Computed values

compound & functional & remark & defect segregation energy with respect to bulk CuAl2 (negative = bound) [eV] \\
\hline
diffusion of the interstitial O along the metastable form of the Σ5 (310)[001] symmetric tilt grain boundary in θ-CuAl2 & RPBE & not checked against measurements; metastable, as the host can rebuild around the defect & -0.26 \\